Calculations on LaAu10Zn2 in Fmmm with DFT (r2SCAN) yield a number of 5d electrons per lanthanum atom in filled states of 2.1, a lanthanum 5d band centre (filled states only, Fermi level at zero) of -3.50 eV, a number of 4f electrons per lanthanum atom in filled states of 0.2, a lanthanum 4f band centre (filled states only, Fermi level at zero) of -2.53 eV, a number of 5d electrons per gold atom in filled states of 9.7 and a gold 5d band centre (filled states only, Fermi level at zero) of -4.57 eV. With DFT (r2SCAN), we obtain for pre-perovskite lead titanate in I4/m, tetragonal a number of 2p electrons per oxygen atom in filled states of 4.9 and a mean energy of the filled oxygen 2p states measured from the valence band edge of -2.46 eV.